Calculated properties

formula  symmetry  case  method  remark  result  experimental value
monoclinic IrPt5  C2/m, #12  -  DFT (r2SCAN)  -  rigidity modulus 79 GPa; Young modulus 218 GPa  -
monoclinic C2Mo5  C2/c, #15  (100) face  the study of adsorption in HSE06 (starting from r²SCAN's structures)  -  adsorption energy E_ads of H at the HSE06 level -0.62 eV; adsorption energy E_ads of Cl at the HSE06 level -1.92 eV; E_ads(H) − E_ads(Cl) (HSE06) 1.29 eV  -
orthorhombic Cu2SnTe4Tl2  Fmm2, #42  -  the study of doping limits (r²SCAN, against HSE06's band edges)  -  n-type Fermi-level pinning position below the conduction band edge 0.22 eV; p-type doping limit relative to the valence band maximum 0.37 eV; lesser of the p-type doping limit above EV and the n-type doping limit below EC 0.22 eV  -
Ca2CrO4  Pnma  -  r²SCAN+U  -  rigidity modulus 45 GPa; Young modulus 116 GPa  -
Mg2NbN3  C2/c  -  DFT (r2SCAN)  -  E_form of the lowest-energy stoichiometric antisite pair 1.11 eV  -
Nb2Co3Ga  P63/mmc  (10-13) surface  DFT (r2SCAN)  -  surface formation energy 2.5 J m⁻²  -
monoclinic CaMgO6SrW  Pc, #7  -  r²SCAN+U, scaled to measurement  relaxed in a mixed state, so perhaps too high  photoluminescence (PL) emission energy of divalent manganese from r2SCAN with a Hubbard U correction 1.53 eV  -
tetragonal NbO32Sr16V7  P4/mmm, #123  -  r²SCAN+U  the magnetic order is undecided  largest atom-resolved magnetic moment 1.36 μ_B; saturation magnetization 0.03 T; ferromagnetic stabilization energy relative to the lowest competing magnetic order -46 meV per magnetic atom  -
cubic N16SiTi15  Im-3m, #229  -  DFT (r2SCAN)  -  incompressibility 296 GPa  -
orthorhombic GaNO2Zn2  Cmc21, #36  -  DFT (r2SCAN)  -  depth of the hole polaron level 0.45 eV; stabilisation energy of the self-trapped hole relative to the delocalised hole 0.076 eV  -
monoclinic Cu7Ga8KO16  C2/m, #12  (120) face  DFT (r2SCAN)  -  ionisation energy 4.3 eV  -
HgZn3Se4  I-42m  (102) surface  r²SCAN+rVV10  -  surface formation energy 0.5 J m⁻²  -
trigonal FeMnSi  P3m1, #156  (11-20) face  RPBE  on (11−20), O next to Mn, H to Fe and Mn  dissociative adsorption barrier of gas-phase H2O (RPBE) 0.34 eV; DFT-RPBE H2O dissociation barrier relative to the adsorbed molecule 0.61 eV; H2O dissociation TS energy (RPBE) 0.34 eV; E_ads(dissociated H2O, adjacent fragments, RPBE) -0.32 eV  -
tetragonal CdN2Si  I-42d, #122  -  r²SCAN+rVV10  -  mean atomic volume 12 Å^3/atom  -
cubic Rh7W  Fm-3m, #225  -  DFT (r2SCAN)  -  rigidity modulus 169 GPa; Young modulus 426 GPa  -
orthorhombic Ir3Mg2Zr  Cmmm, #65  -  DFT (r2SCAN)  -  ρ_calc 12.59 g cm⁻³; energy above the lowest-energy combination of other phases -2 meV per atom; cohesive energy 5.78 eV per atom; DOS(EF) 0.25 per eV per atom  -
triclinic O28Ta8WZn7  P1, #1  -  DFT (r2SCAN)  the magnetic order is undecided  largest atom-resolved magnetic moment 0.83 μ_B; saturation magnetization 0.04 T; ferromagnetic stabilization energy relative to the lowest competing magnetic order 0.0 meV per magnetic atom  -
LaPdZn  Pnma  -  DFT (r2SCAN)  -  heat of formation -0.7 eV per atom  -
tetragonal Al2Pt2Y  I4/mmm, #139  (112) face  the study of adsorption in the RPA (on RPBE's orbitals and structures)  -  RPA energy of CO bound to a single surface atom minus that at its lowest-energy other site -0.09 eV  -
orthorhombic BaCaSn  Pnma, #62  (101) face  DFT (r2SCAN)  -  surface formation energy 0.6 J m⁻²  -
monoclinic AgCdInS3  P21, #4  -  DFT (r2SCAN)  -  mean atomic volume 25 Å^3/atom  -
monoclinic Co6Fe  C2/m, #12  ion: Co, by: vacancy, directions: 1  a learned potential (on structures that it relaxed and DFT didn't)  -  MLIP migration energy for vacancy-mediated Co diffusion along the most favorable pathway 0.32 eV  -
orthorhombic BeCdS2  Pna21, #33  -  r²SCAN+rVV10  -  ρ_calc 4.08 g cm⁻³; energy above the lowest-energy combination of other phases 25 meV per atom; cohesive energy 3.83 eV per atom  -
Hf2Ni2Sn  P42/mnm  -  DFT (r2SCAN)  with spin-orbit coupling  energy above the lowest-energy combination of other phases 31 meV per atom  -
Cd2In2O5  Ima2  -  DFT (r2SCAN)  -  incompressibility 132 GPa  -
BiMg2O4  P2221  carriers: electrons  HSE06 with spin-orbit coupling where it matters, at 300 K  -  HSE06 electron DOS mass 0.97 m_0  -
β-TaON  P21/c  interstitial Cu  the study of a defect (r²SCAN, against HSE06's band edges)  -  defect formation energy E_f (EF at midgap, most favorable chemical potentials) 2.33 eV; energy to form the interstitial from its elemental reservoir at a mid-gap Fermi level 2.33 eV  -
tetragonal BeHg4Se5  I-4, #82  B_i  r²SCAN+rVV10  may include the filling of a band  Eb of one added B atom -2.27 eV  -
monoclinic Be2MgSe3  Cc, #9  (33-1) face  band alignment in G0W0 (on r²SCAN's bands)  -  E_vac − E_VBM at the G0W0 level 7.39 eV; G0W0 electron affinity 3.00 eV; conduction-band margin for H₂ generation at pH 7 from one-shot GW 1.03 eV; G0W0 driving force for oxygen evolution at pH 7 2.13 eV; lower of the G0W0 driving forces for HER and OER on the most stable facet at pH 7 1.03 eV  -
triclinic O48ReSi23  P1, #1  -  DFT (r2SCAN)  the magnetic order is undecided  net spin moment 0.0 μB per atom  -
wurtzite CdTe  -  -  r²SCAN+rVV10  -  incompressibility 42 GPa  CdTe (4-coordinated): bulk modulus = 42 GPa
cubic Au  Fm-3m, #225  -  RPBE  on (111)  double-layer capacitance (RPBE) 13.3 μF/cm²; E_pzc from RPBE 0.29 V  -